Computed values

Cd1 Ge1 I4 [P2/m, no. 10] by PET-MAD-S 1.6 (machine-learned potential) (remark: doubtful: it includes the strain energy of another functional's geometry) -> mixing enthalpy with respect to R-3m GeI2 and R-3m CdI2 4.356 meV per atom